Computed values

Within HSE06 ΔSCF on r2SCAN geometries, an O atom (neighbours Ga at 1.84 Å (which has 4 O), Ga at 1.84 Å (4 O), Zn at 2.05 Å (4 O); 2.13 Å from the defect) at an O vacancy (charge +2; the missing O was bonded to 1 Ga and 2 Zn; nearest metals Ga at 1.9 Å, Zn at 2.9 Å, Ga at 2.9 Å, Zn at 3.0 Å and Zn at 3.1 Å) in amorphous Ga-Zn-O with Ga:Zn = 2:1 (remark: not checked against measurements; a learned potential made the glass; without the cell's charged background, about 0.2 eV higher per unit of positive charge) is found to have a core-level O 1s binding-energy shift (relative to its element's mean in the defect-free film) of 0.29 eV.